First-principles data

1. α-cristobalite SiO2(101) with 4.9 single silanols per nm², band of the O-H stretch of hydrogen-bonded OH bonded to Si (the higher in wavenumber of 2 such; one mode per cell) at the reacting site after the step Hf-O-H* + ZnEt2 → Hf-O-ZnEt* + C2H6 (earlier: HfCl4 binds at O-H and loses Cl as HCl, then H2O replaces the grafted group's Cl with OH, releasing HCl (three times)), 1.6 nm² cell: PBEsol (remark: not checked against measurements; another conformer than in r2SCAN+rVV10; the product may have lower forms) infrared band strength per cell for out-of-plane polarisation 260 km/mol
2. S₂W, recoiling S atom, 2H polytype, bonded to 3 W, 150-atom supercell at 0 K, r2SCAN+rVV10 lattice, recoil along [0.7 0.3 -1 0.48], 31° off a bond direction, passing 0.8 Å from the S atom 4.4 Å ahead, single trajectory at 56.3 eV recoil: r2SCAN (remark: not checked against measurements) total formation energy of the relaxed residual defects 6.50 eV
3. AlN, N-site C complexed with N-site S (CN–SN), charge state 0: r2SCAN (remark: such values missed their lab check, which had only other elements) initial-state shift in Al 2p core-electron binding energy (ΔCEBE) from its perfect-crystal value, for a single atom 1.3 Å from the defect center -0.42 eV, initial-state shift in Al 2p core-electron binding energy (ΔCEBE) from its perfect-crystal value, for a single atom 2.1 Å from the defect center -0.52 eV, Al 2p binding-energy shift from the defect-free crystal in the initial-state approximation (average of 2 atoms 2.7 Å from the defect center) 0.28 eV, Al 2p binding-energy shift from the defect-free crystal in the initial-state approximation (average of 2 atoms 3.0 Å from the defect center) -0.73 eV, initial-state shift in Al 2p core-electron binding energy (ΔCEBE) from its perfect-crystal value, for a single atom 3.7 Å from the defect center 0.38 eV, initial-state shift in Al 2p core-electron binding energy (ΔCEBE) from its perfect-crystal value, for a single atom 4.3 Å from the defect center -0.03 eV
4. amorphous 1:3:2 indium-gallium-zinc oxide, Zn atom (bonded to 4 O; 3.26 Å from the defect) at an O vacancy (charge +2; the missing O was bonded to 1 In and 2 Ga; nearest metals Ga at 2.4 Å, In at 2.5 Å, Ga at 2.5 Å, Zn at 2.9 Å and Zn at 3.3 Å): HSE06 on r2SCAN geometries (remark: such values missed their lab check; a learned potential made the glass) ⁶⁷Zn quadrupole coupling C_Q (eQV_zz/h) 19.9 MHz
5. AlAs:Se (F-43m, [Se] = 1.4×10²¹ cm⁻³, 6.25% of the As sublattice), regularly spaced neutral dopants, constrained to the pristine r2SCAN cell, no SO coupling: r2SCAN (remark: not checked against measurements) free-electron-to-donor ratio n/ND 1
6. Rh in No. 225, shear plane (110), shear direction [11̄0], remaining stresses zero: r2SCAN (remark: run without spin, though a magnetic state lies lower at the highest stress) ρv² of the slowest elastic wave under 14% shear strain 73.3 GPa
7. C₂H₅/RuAl(110) with mixed Al/Ru termination: rev-vdW-DF2 sum of net atomic Bader charges over the adsorbate -0.36 e, ΔΦ upon adsorption (1 adsorbate per 1.01 nm²) -0.62 eV, highest harmonic vibrational frequency of the adsorbate 3035 cm^-1
8. polar orthorhombic O₂Zr, Zr-site Gd (GdZr): HSE06 (remark: the host's gap may be too narrow; not checked against measurements; 4f levels left out) (+/−) level relative to the valence band maximum 0.80 eV
9. bare Mo(110) surface, C atom (bonded to 3 H and C; one of 8 alike) of intact adsorbed Hf(NEt2)4, θ = 0.65 nm⁻²: RPBE ΔSCF on r2SCAN+rVV10 geometries (remark: not checked against measurements) core-level C 1s binding-energy shift (relative to C bonded to 3 H and C in gaseous Hf(NEt2)4, after adding the adsorbate-free surface's work function) -0.51 eV
10. initially bare W(110), then modified (added Cl: 7.1 per nm²), recoil ejection of WCl from the surface, kick along the outward normal to the group WCl as a whole with ligands that it shared with its neighbours, which has 10 W-W, 1 W-Cl and 2 Cl-W bonds to the surface and whose W lies 1.93 Å below the highest atom, 0.85 nm² cell at 0 K, one trajectory after a recoil of 12.68 eV: r2SCAN molecular dynamics kinetic energy of the WCl centre-of-mass motion normal to the surface after 176.33 fs 1.07 eV, kinetic energy of the WCl centre-of-mass motion normal to the surface after 241.58 fs 0.48 eV, kinetic energy of the WCl centre-of-mass motion normal to the surface after 330.89 fs 0.27 eV
11. Si2N2O in Cmc21, P on Si's site, net spin 0 μB at charge +1 and 1 μB at charge 0: DD-r2SCAN (remark: one charge is never the lowest (negative U)) (+/0) level relative to the valence band maximum 6.30 eV, (+/0) level's depth below the conduction band minimum 1.74 eV
12. the reaction SiHCl3* → SiCl3* + H* on Si-terminated TaSi2(10-12) precovered with 7.9 Si per nm², 1.53 nm² cell: rev-vdW-DF2 (remark: not checked against measurements) ΔE_rxn (species adsorbed separately) -0.16 eV